DFT results

| Compound | System | Functional | Remark | Result |
|---|---|---|---|---|
| elementary step Si2H6* + * → SiH3SiH2* + H* on tetragonal MoSi2(112) with Si termination | - | harmonic transition-state theory on RPBE//rev-vdW-DF2 | - | log10 of the reverse rate constant in s⁻¹ at 300 °C, per site at unit coverages -1.0; log₁₀ of the surface reaction probability per collision from the gas phase at 300 °C -8.8 |
| decomposition of adsorbed Mo(C2H5)F5 to adsorbed MoF5 and adsorbed C2H5 on the Mo(110) surface | - | harmonic transition-state theory on r²SCAN+rVV10//rev-vdW-DF2 | the same calculation in rev-vdW-DF2 missed its lab check on barriers; only an estimate, as no saddle converged; a reactant or product has no intact minimum | log10 of the reverse rate constant in s⁻¹ at 300 °C, per site at unit coverages 1.2 |
| the reaction Al(CH3CH(CH2)CH3)2* + TiF4* → Al(CH3CH(CH2)CH3)2F* + TiF3* on Al-terminated γ-TiAl(110) | - | harmonic transition-state theory on RPBE//rev-vdW-DF2 | may include the slab's own magnetism; no saddle was found on the path | log10 of the reverse rate constant in s⁻¹ at 300 °C, per site at unit coverages 11.8 |
| dissociation step SiI(a) → I(a) + Si(a) on Ni2Si(100) (δ phase, Ni termination, b < a < c) | - | harmonic transition-state theory on optB88-vdW//rev-vdW-DF2 | the same calculation in rev-vdW-DF2 missed its lab check on barriers; the surface itself rearranges | log10 of the reverse rate constant in s⁻¹ at 300 °C, per site at unit coverages 6.1 |
| the reaction Ru(PF3)5* → Ru(PF3)4* + PF3* on Ru(0001) precovered with 3.8 N per nm² | 1.59 nm² cell | harmonic transition-state theory on optB88-vdW//rev-vdW-DF2 | the same calculation in rev-vdW-DF2 missed its lab check on clean surfaces' barriers; an adsorbed state may be short-lived; the barrier may be too high, as the path starts above the reactants' lowest state; further bonds break past the saddle | log10 of the reverse rate constant in s⁻¹ at 300 °C, per site at unit coverages -12.1 |
| the reaction Ti(CH2)Cl3* → TiCl3* + CH2* on Si-terminated C49-TiSi2(021) (axes a < c < b) | - | harmonic transition-state theory on RPBE//rev-vdW-DF2 | the surface itself rearranges | log10 of the reverse rate constant in s⁻¹ at 300 °C, per site at unit coverages 11.0 |
| decomposition of adsorbed RhH(PF3) to adsorbed RhH and adsorbed PF3 on the Rh(111) surface | - | harmonic transition-state theory on rev-vdW-DF2 | this method missed its lab check on barriers | log10 of the reverse rate constant in s⁻¹ at 300 °C, per site at unit coverages 12.1 |
| AlH2I* dissociation to AlHI* + H* at the (111) surface of copper | - | harmonic transition-state theory on RPBE//rev-vdW-DF2 | an adsorbate has partly split | log10 of the reverse rate constant in s⁻¹ at 300 °C, per site at unit coverages 11.6 |
| the reaction Al(C2H5)3* → Al(C2H5)2* + C2H5* on Al/Ir-terminated IrAl(110) | - | harmonic transition-state theory on r²SCAN+rVV10//rev-vdW-DF2 | the same calculation in rev-vdW-DF2 missed its lab check on barriers; it probably has a faster way to split; no saddle, as the path falls straight to the products | log10 of the reverse rate constant in s⁻¹ at 300 °C, per site at unit coverages 7.3; log₁₀ of the surface reaction probability per collision from the gas phase at 300 °C 0.0 |
| reaction H2* + Cl* → HCl* + H* on Ir(111) precovered with 5.8 I per nm² | lateral cell area: 1.03 nm² | harmonic transition-state theory on r²SCAN+rVV10//rev-vdW-DF2 | the same calculation in rev-vdW-DF2 missed its lab check on clean surfaces' barriers | log10 of the reverse rate constant in s⁻¹ at 300 °C, per site at unit coverages 6.3 |
| AlI* + H* → Al* + HI* on the Al-terminated Al3Ta(110) surface | - | harmonic transition-state theory on RPBE//rev-vdW-DF2 | probably too high; only an estimate, as no saddle converged | log10 of the reverse rate constant in s⁻¹ at 300 °C, per site at unit coverages 13.0 |
| surface step SiCl2F2(ads) → SiCl2F(ads) + F(ads) on CsCl-structured RuSi(110) with mixed Ru/Si termination | - | harmonic transition-state theory on RPBE//rev-vdW-DF2 | DFT didn't follow the whole path | log10 of the reverse rate constant in s⁻¹ at 300 °C, per site at unit coverages -0.7; log₁₀ of the surface reaction probability per collision from the gas phase at 300 °C -17.1 |
| AlCl3* dissociation to AlCl2* + Cl* at the (110) surface of tungsten | - | harmonic transition-state theory on rev-vdW-DF2 | this method missed its lab check on barriers; a pose with a barely broken bond is lower; it probably has a faster way to split | log10 of the reverse rate constant in s⁻¹ at 300 °C, per site at unit coverages 10.4 |
| reaction Si2* → 2 Si* on Si-terminated TaSi2(10-12) | - | harmonic transition-state theory on RPBE//rev-vdW-DF2 | the saddle has no imaginary mode on a rigid slab; the surface itself rearranges | log10 of the reverse rate constant in s⁻¹ at 300 °C, per site at unit coverages 7.3 |
| the reaction Al(CH3CH(CH2)CH3)2* + RhCl(CO)2* → Al(CH3CH(CH2)CH3)2Cl* + Rh(CO)2* on Al/Rh-terminated RhAl(110) | - | harmonic transition-state theory on r²SCAN+rVV10//rev-vdW-DF2 | the same calculation in rev-vdW-DF2 missed its lab check on barriers; an adsorbate has partly split | log10 of the reverse rate constant in s⁻¹ at 300 °C, per site at unit coverages 2.1 |
| surface reaction TiI* + H* → Ti* + HI* on the Al-terminated Al3Ti(110) surface | - | harmonic transition-state theory on RPBE//rev-vdW-DF2 | - | log10 of the reverse rate constant in s⁻¹ at 300 °C, per site at unit coverages 12.7 |
| Al(CH2CHCH2)I2* → AlI2* + CH2CHCH2* on Al/Co-terminated CoAl(110) | - | harmonic transition-state theory on rev-vdW-DF2 | this method missed its lab check on barriers; a bond is so stretched that an adsorbate may be little more than its pieces; only an estimate, as no saddle converged | log10 of the reverse rate constant in s⁻¹ at 300 °C, per site at unit coverages 3.5 |
| elementary step SiH2I2* + * → SiH2I* + I* on tetragonal WSi2(112) with Si termination | - | harmonic transition-state theory on RPBE//rev-vdW-DF2 | - | log10 of the reverse rate constant in s⁻¹ at 300 °C, per site at unit coverages -2.8; log₁₀ of the surface reaction probability per collision from the gas phase at 300 °C -8.9 |
| B2* → 2 B* on Al/Ni-terminated NiAl(110) | - | harmonic transition-state theory on RPBE//rev-vdW-DF2 | the saddle has no imaginary mode on a rigid slab; the surface itself rearranges | log10 of the reverse rate constant in s⁻¹ at 300 °C, per site at unit coverages 5.1 |
| the reaction SiFI2* → SiFI* + I* on Si-terminated MnP-type RhSi(011) (axes b < a < c) | - | harmonic transition-state theory on optB88-vdW//rev-vdW-DF2 | the same calculation in rev-vdW-DF2 missed its lab check on barriers; no saddle was found on the path | log10 of the reverse rate constant in s⁻¹ at 300 °C, per site at unit coverages 9.0 |
| reaction SiHCl3(a) → SiHCl2(a) + Cl(a) on PtSi(011), Si termination, b < a < c axis convention | - | harmonic transition-state theory on RPBE//rev-vdW-DF2 | the saddle is mainly another motion than the bond's breaking | log10 of the reverse rate constant in s⁻¹ at 300 °C, per site at unit coverages -4.7; log₁₀ of the surface reaction probability per collision from the gas phase at 300 °C -12.0 |
| the reaction CH3O* → CH3* + O* on Sc/Si-terminated ScSi(010) (axes c < a < b) | - | harmonic transition-state theory on rev-vdW-DF2 | this method missed its lab check on barriers; the program warned about an electronic state | log10 of the reverse rate constant in s⁻¹ at 300 °C, per site at unit coverages -7.4 |
| dissociation of adsorbed SiI3N(C(CH3)(NCH(CH3)2))(CH(CH3)2) into adsorbed iPr-amd and adsorbed SiI3 on Co/Si-terminated CoSi(100) | iPr-amd: N,N'-diisopropylacetamidinate | harmonic transition-state theory on r²SCAN+rVV10//rev-vdW-DF2 | the same calculation in rev-vdW-DF2 missed its lab check on barriers; only an estimate, as no saddle converged; the slab's lower magnetic state isn't used | log10 of the reverse rate constant in s⁻¹ at 300 °C, per site at unit coverages -18.4; log₁₀ of the surface reaction probability per collision from the gas phase at 300 °C -0.1 |
| reaction SiH3Cl(a) → SiH2Cl(a) + H(a) on IrSi(011), Si termination, b < a < c axis convention | - | harmonic transition-state theory on RPBE//rev-vdW-DF2 | - | log10 of the reverse rate constant in s⁻¹ at 300 °C, per site at unit coverages 0.3; log₁₀ of the surface reaction probability per collision from the gas phase at 300 °C -6.1 |